When Ni16Mn6As7 (Fm-3m, no. 225) is calculated with r2SCAN, the electric field gradient V_zz at Mn is 1.22 ×10²¹ V/m², the asymmetry parameter of the electric field gradient at Mn is 0.00, the magnitude of the Mn quadrupole coupling constant is 9.71 MHz and the frequency of the uppermost Mn NQR line is 2.91 MHz.
We ran r2SCAN on alpha-Y2NCl3 and found that its electric field gradient V_zz at Y is 9.83 ×10²¹ V/m², its asymmetry parameter of the electric field gradient at Y is 0.50, its electric field gradient V_zz at N is -0.98 ×10²¹ V/m², its asymmetry parameter of the electric field gradient at N is 0.43, its magnitude of the N quadrupole coupling constant is 0.486 MHz and its frequency of the uppermost N NQR line is 0.417 MHz.
When ScPd2ZnGa2 (P-3m1) is calculated with r2SCAN, the electric field gradient V_zz at Ga is 8.19 ×10²¹ V/m², the asymmetry parameter of the electric field gradient at Ga is 0.00, the magnitude of the Ga quadrupole coupling constant is 33.8 MHz and the frequency of the uppermost Ga NQR line is 16.9 MHz.
When Zn5Al (Amm2) is calculated with r2SCAN, the electric field gradient V_zz at Al is 2.53 ×10²¹ V/m², the asymmetry parameter of the electric field gradient at Al is 0.10, the magnitude of the Al quadrupole coupling constant is 8.96 MHz and the frequency of the uppermost Al NQR line is 2.68 MHz.
When Ni2YCaGe4 (Amm2, no. 38) is calculated with r2SCAN, the electric field gradient V_zz at Ca is 1.26 ×10²¹ V/m², the asymmetry parameter of the electric field gradient at Ca is 0.48, the magnitude of the Ca quadrupole coupling constant is 1.24 MHz, the frequency of the uppermost Ca NQR line is 0.260 MHz, the electric field gradient V_zz at Y is 3.59 ×10²¹ V/m² and the asymmetry parameter of the electric field gradient at Y is 0.58.
We ran r2SCAN on Zn2Ti2C (R-3m, no. 166) and found that its electric field gradient V_zz at Ti is 2.52 ×10²¹ V/m², its asymmetry parameter of the electric field gradient at Ti is 0.00, its magnitude of the Ti quadrupole coupling constant is 15.1 MHz, its frequency of the uppermost Ti NQR line is 3.23 MHz, its electric field gradient V_zz at Zn is -4.64 ×10²¹ V/m² and its asymmetry parameter of the electric field gradient at Zn is 0.00.
When BiPd2 (Cmcm, no. 63) is calculated with r2SCAN, the electric field gradient V_zz at Bi is 5.95 ×10²¹ V/m², the asymmetry parameter of the electric field gradient at Bi is 0.96, the magnitude of the Bi quadrupole coupling constant is 60.7 MHz and the frequency of the uppermost Bi NQR line is 9.33 MHz.
We ran r²SCAN+rVV10 on BiAg5Te6 (C2/m, no. 12) and found that its electric field gradient V_zz at Bi is 3.42 ×10²¹ V/m², its asymmetry parameter of the electric field gradient at Bi is 1, its magnitude of the Bi quadrupole coupling constant is 34.9 MHz and its frequency of the uppermost Bi NQR line is 5.31 MHz.